Simulation summary

r2SCAN-D4//ωB97X-D3(BJ) run on the gas-phase dissociative ionization e⁻ + TiH(vinyl)3 → TiH(vinyl)2 + C2H3⁺ + 2 e⁻ (remark: not checked against measurements) finished: 0 K thermochemical limit for the reaction = 11.53 eV
PBEsol on rescaled r2SCAN geometries run on tetragonal Os2Al3 (I4/mmm, no. 139), free-standing 0.63 nm diameter [110] nanowire, wire stoichiometry Al6Os4, 10 atoms in the 1D unit cell (remark: functionals differ widely on its moments) finished: largest local magnetic moment on any atom = 0.00 μB
HSE06 on r2SCAN geometries run on amorphous ternary oxide containing gallium and zinc in a mole ratio of 5 to 1, Ga atom (neighbours O at 1.78, 1.85, 1.86 and 1.88 Å; nearest metal Ga at 3.05 Å; 2.3 Å from the defect) at an O vacancy with two H 3.8 and 4.0 Å away (charge +1; as unbonded H and H on metal; the missing O was bonded to 3 Ga; the metals nearest to the vacant site are Ga at 1.7 Å, Ga at 2.1 Å, Ga at 2.5 Å, Ga at 3.0 Å and Ga at 3.4 Å) (remark: a learned potential made the glass; this form is never the stable one in HSE06) finished: s-like net spin within the atom's PAW radius = -0.006 electrons, n_p↑ − n_p↓ within the atomic PAW sphere = -0.005 electrons, n_d↑ − n_d↓ in the atom's PAW sphere = 0.006 electrons
r²SCAN run on orthorhombic Rh2Si (Pnma, no. 62), Co2Si prototype, b < a < c setting, [100] tensile loading, other stresses relaxed to zero (remark: not checked against measurements) finished: engineering strain at the peak of the tensile stress–strain curve = 18.8 %
HSE06 (partly with r2SCAN force constants) + T-matrix and Boltzmann transport run on rhombohedral ZnInGaO4 (indium gallium zinc oxide) (R3m, no. 160), Al_Zn defect, modeled as ordered, q = +1 defects at 1E20/cm³, 300 K, single-mode relaxation-time approximation, no phonon scattering by electrons or holes (remark: the same calculation in r2SCAN missed its lab check on dopants that give free carriers; the defect's scattering is probably a little low; the real, disordered material conducts heat much less well) finished: phonon mean-free-path threshold below which 50% of heat conduction occurs = 170 nm
RPBE//rev-vdW-DF2 run on elementary step Si2H6* → 2 SiH3* on a tetragonal WSi2(112) slab with Si termination and 12.9 O/nm² preadsorbed, 1.24 nm² of surface per periodic cell (remark: the surface itself rearranges; may include a further rebuilding of the surface; only an estimate, as no saddle converged; it binds differently on the clean surface) finished: transition-state energy relative to that on the clean surface, both referenced to the gas phase = 2.30 eV
LAK on r2SCAN geometries run on amorphous ternary oxide containing gallium and zinc in a mole ratio of 1 to 5, Ga atom (with a share of the trapped electrons; neighbours O at 1.83, 1.88 and 1.97 Å; nearest metal Ga at 2.42 Å; 1.53 Å from the defect) at an O vacancy (charge 0; the missing O was bonded to 2 Ga and 1 Zn; nearest metals Ga at 1.3 Å, Ga at 1.5 Å, Zn at 2.6 Å, Zn at 3.1 Å and Zn at 3.1 Å) (remark: such values missed their lab check; a learned potential made the glass) finished: ⁷¹Ga quadrupolar coupling constant C_Q = -23.3 MHz, electric field gradient asymmetry parameter = 0.77
r²SCAN run on amorphous ternary oxide containing indium and gallium in a mole ratio of 1 to 5, Ga atom (bonded to 4 O; 2.84 Å from the defect) at an O vacancy holding one H (charge -1; as H on metal; the missing O was bonded to 3 Ga; nearest metals Ga at 1.7 Å, Ga at 1.8 Å, Ga at 2.2 Å, In at 3.2 Å and Ga at 3.4 Å) (remark: such values missed their lab check; a learned potential made the glass; metals trap two of the electrons, and in HSE06 such forms are almost never as stable as charge +1) finished: ⁷¹Ga quadrupolar coupling constant C_Q = -18.4 MHz, electric field gradient asymmetry parameter = 0.58
r²SCAN run on hexagonal TaN (tantalum nitride) (P-62m, no. 189), vacancy-mediated migration of Pt, Ta-site substitutional–vacancy pair, vacancy also on the Ta site (remark: this method missed its lab check; may not be converged with the cell's size) finished: diffusion activation energy at constant vacancy concentration = 3.46 eV
PBEsol on rescaled r2SCAN geometries run on trigonal Ni2Al3 (P-3m1, no. 164), Br_i defect, kick-out configuration with Br on the Ni site, in equilibrium with 1 bar Br2, provided no compound precipitates (remark: not checked against measurements; the lowest interstitial has a host atom off its site, which may take a high barrier to reach) finished: log10 of the bromine solubility (atoms per host atom) at 100 °C = -43.2, log10 of the bromine solubility (atoms per host atom) at 400 °C = -25.8, log10 of the bromine solubility (atoms per host atom) at 800 °C = -17.6
HSE06 on r2SCAN+rVV10 geometries run on antipolar orthorhombic (Pbca) ZrO2 with Al on 12.5% of the cation sites and compensating vacancies on 3.12% of the O sites, clamped to the polar phase's (111) plane at +2% biaxial strain, in its own lowest orientation, one quasi-random Zr28Al4O62 cell (remark: not checked against measurements; the antipolar phase is strongly distorted) finished: calculated band gap (counting any defect levels) = 5.21 eV
rev-vdW-DF2 run on Al(111) (clean surface), ordered monolayer of the thiol C12H23F3S (R-SH → RS* + ½ H2, R = 12,12,12-trifluorododecyl), 1-molecule cell, 3.63 molecules/nm² (remark: this kind of calculation missed its lab check) finished: monolayer thickness d between the uppermost atoms of the uncoated substrate and of the molecules, neglecting H = 13.6 Å
r²SCAN run on Zn diffusion along the coincidence interface of Mo(110) with β-Si3N4(0001), domain-matched at 15:2 surface unit cells, 19.5° twist, Si3N4 carrying strains of 3.6% and 1.5% (remark: this method missed its lab check; an idealized interface) finished: diffusion activation energy along [-111], including any defect formation = 3.64 eV, diffusion activation energy along [1-12], including any defect formation = 3.64 eV, change in diffusion activation energy from bulk to boundary (direction of lowest activation energy) = -0.72 eV, lowest grain-boundary diffusion activation energy relative to bulk, including the segregation energy = -1.49 eV
r2SCAN+rVV10 run on α-cristobalite SiO2(101) surface with 4.9 single silanol groups per nm², band of the antisymmetric Si-C stretch of CH3 bonded to Si (mixed with the motion of the slab's own bonds; rock of CH3 bonded to Si; 2 modes per cell) at the reacting site before the step O-SiMe3* + MoO2Cl2 → O-MoO2Cl* + SiMe3Cl (earlier: SiMe3(NMe2) binds at O-H and loses NMe2 as HNMe2), cell covering 1.6 square nanometres (remark: not checked against measurements; less sure, as it couples to atoms that were held) finished: IR intensity per cell from the dynamic dipole normal to the surface = 0.4 km/mol
RPBE//rev-vdW-DF2 run on AlCl3 on Al/Co-terminated CoAl(110) in the presence of preadsorbed CO (6.6 × 10¹⁴ cm⁻²), 0.91 nm² of surface per periodic cell (remark: the same calculation in rev-vdW-DF2 missed its lab check on clean surfaces; the layer rearranges into a higher form than its reference, and a lower one may exist; an adsorbed state may be short-lived; it may split as it lands) finished: ΔΔE_ads vs. clean surface (positive = weaker binding) = 1.39 eV
HSE06 ΔSCF on r2SCAN+rVV10 geometries run on bare hexagonal La2O3(0001), C atom (bonded to 3 H and Si; one of 3 alike) of intact adsorbed SiMe3(NMe2), coverage 0.83 per nm² (remark: its lab check passed, but had no case like this; a little less sure, as it converged slowly) finished: C 1s BE (vs. E_vac of the adsorbate-free surface, one-point calibration to experiment) = 289.02 eV